Compound & Space group & Case & Theory & DFT-LDA bandgap Eg [eV] \\
\hline
Fe2Be17 & R-3m & compare: mixture & LDA & 0.00 \\
MnCu2 & Pbcm & compare: mixture & LDA & 0.00 \\
Ra2BaWO6 & Fm-3m & compare: elements & LDA & 2.60 \\